[r2SCAN meta-GGA] cubic indium oxide, Sn_In-Mg_In complex, charge 0, on the In site with 6 O at 2.13 to 2.23 Å and the In site with 6 O at 2.18 Å, atom: Sn with 6 O at 2.06 to 2.11 Å, part of the defect: Sn Bader charge q (ground state) = 2.49 e